Computed values

At the r²SCAN+U level, the (101) face of Al1 O4 W1 (space group No. 31) shows a surface energy per unit area of 1.24 J/m2.